DFT results

Ga on In's site next to Mo on In's site in bixbyite In2O3 in Ia-3 was studied in HSE06 (remark: shallow levels aren't counted), where its highest charge state in which the defect is stable equals 3 e and its min. stable charge state equals 1 e.
Within HSE06, a Sn atom occupying a Ta lattice site in B-ditantalum pentoxide is found to have a free-to-bound emission linewidth at 300 K (electron capture in charge state 0) of 0.78 eV.
Within HSE06, La on Hf's site next to interstitial Li in monoclinic HfO2 in P21/c (remark: some electrons of La_Hf–Li_i(-1) may be the host's own) is found to have a (-/0) thermodynamic transition level above the valence band edge of 5.59 eV and a (-/0) thermodynamic transition level below the conduction band edge of 0.10 eV.
Interstitial O in barium zirconium borate in R3̄, No. 148 (in the growth that favours it most) was studied in r2SCAN with HSE06 band edges (remark: further charges may be stable), where its defect formation energy with EF halfway between the VBM and CBM equals 0.74 eV.
Fe on As's site in InAsSe3 in Cmc21 (in the growth that favours it most) was studied in r2SCAN+rVV10 with HSE06 band edges, where its defect formation energy at the valence band maximum (q = +2) equals 0.80 eV, its defect formation energy at the valence band maximum (q = +1) equals 0.64 eV, its defect formation energy at the valence band maximum (q = 0) equals 0.62 eV, its defect formation energy at the valence band maximum (q = -1) equals 1.12 eV and its defect formation energy at the valence band maximum (q = -2) equals 2.57 eV.
an ordered Ga₀.₇₅Al₀.₂₅Sb(110) slab in P4̄3m, No. 215 (top layer Ga₂Sb₂, then GaAlSb₂, from the bulk band edges) was studied in r2SCAN+rVV10, where its valence band maximum below the vacuum level equals 4.78 eV.
a lutetium digermanate(100) slab in P4₁2₁2, No. 92 (top layer O, then O, O and LuGeO) was studied in r²SCAN, where its surface energy σ equals 1.66 J m⁻².
Within r2SCAN+rVV10, an Ag₂CdSiSe₃S(001) slab in Cm, No. 8 (top layer a half layer of Ag, then 2 Se, from the bulk band edges) is found to have a valence band maximum below the vacuum level of 4.99 eV.
Within r2SCAN+rVV10, KTl₂ReBr₈ in P2/m, No. 10 is found to have a minimum Re–Br interatomic distance of 2.47 angstrom, a minimum Tl–Br interatomic distance of 3.00 angstrom and a minimum K–Br interatomic distance of 3.32 angstrom.
A N atom occupying an O lattice site in barium digermanate in Cmce, No. 64 (site 8f at 0 0.17 0.4) was studied in r2SCAN with HSE06 band edges, where its free-to-bound emission linewidth at 300 K (electron capture in charge state 0) equals 0.61 eV.
Within r²SCAN, a V₅Ge₃(0001) slab in P6₃/mcm, No. 193 (top layer 2 V, then V₃Ge₃) is found to have an E_vac − EF of 3.44 eV.
A N monovacancy in Hf₂N₂Se in P6₃/mmc, No. 194 (in the growth that favours it most) was studied in r2SCAN with HSE06 band edges (remark: further charges may be stable), where its defect formation energy at the valence band maximum (q = +3) equals -1.22 eV, its defect formation energy at the valence band maximum (q = +2) equals -1.02 eV, its defect formation energy at the valence band maximum (q = +1) equals -0.62 eV and its defect formation energy at the valence band maximum (q = 0) equals 0.83 eV.
A neutral Sr monovacancy in strontium tetraborate in Pmn2₁, No. 31 (Sr-rich) was studied in r²SCAN, where its E_form equals 11.57 eV.
The (11-1) surface of MnTiO4 in P21/c (ending in O over MnTiO2) was studied in r2SCAN+U, where its onset of empty surface states below the bulk CB edge equals 0.54 eV and its mean in-plane tensile surface stress equals 1.2 N/m.
Within r2SCAN+rVV10, CaC₁₂ in P6/mmm, No. 191 is found to have a single-layer strain on separation from the parent crystal of 0.0 %, a bulk layer spacing d of 7.74 angstrom and a shortest interlayer contact of 3.21 angstrom.
B migration by the vacancy mechanism in SiC in F-43m (3C, on Si's site, paired with a vacancy of Si, charge 0, unpaired electrons: 1) was studied in HSE06, where its energy barrier for three-dimensional migration equals 7.63 eV and its highest transition-state energy among solute hops equals 6.65 eV.
Within r2SCAN+rVV10 with HSE06 band edges, a Zr atom occupying a Pr lattice site in Cs₃Pr₂PmS₆ in C2/m, No. 12 (remark: further charges may be stable) is found to have an emission bandwidth at 300 K for hole capture by a center of charge 0 of 0.34 eV.
Within r2SCAN+rVV10, a neutral Ga monovacancy in ordered In₀.₈₇₅Ga₀.₁₂₅P in F4̄3m, No. 216 (Ga-rich) is found to have a formation energy before geometry optimization of 4.92 eV.
A neutral Zr monovacancy in Zr₂Cu₂In in P4₂/mnm, No. 136 (site 4g at 0.31 0.69 0, Zr-rich) was studied in r²SCAN, where its E_form equals 2.71 eV.
Within HSE06, a random alloy of CuIn₀.₇₅Al₀.₂₅Te₂ in I4̄2d, No. 122 is found to have a calculated energy band gap of 1.29 eV.
Br on Se's site in In2Se3 in Imm2 (site 2a at 0 0 0.28) was studied in HSE06, where its (0/+) thermodynamic transition level above the valence band edge equals 1.12 eV and its (0/+) thermodynamic transition level below the conduction band edge equals 0.01 eV.
ScIn₂Se₄ in R3̄m, No. 166 was studied in r2SCAN+rVV10, where its single-layer strain on separation from the parent crystal equals -0.2 %, its bulk layer spacing d equals 13.58 angstrom and its shortest interlayer contact equals 3.80 angstrom.
Ba₂Bi₂O₇ in Imma, No. 74 was studied in r²SCAN, where its minimum Bi–O interatomic distance equals 2.03 angstrom and its minimum Ba–O interatomic distance equals 2.54 angstrom.
a PrIrIn₅(112) slab in P4/mmm, No. 123 (top layer 2 In, then PrIrIn) was studied in r²SCAN, where its In surface-atom displacement along the outward normal, referenced to the slab center equals 0.15 angstrom.